According to MEAM (force field), A15 V3Pt in Pm-3n (+0.8% biaxial strain in the (001) plane) has a lowest zone-center optical phonon frequency (negative if imaginary) of 101.4 cm-1.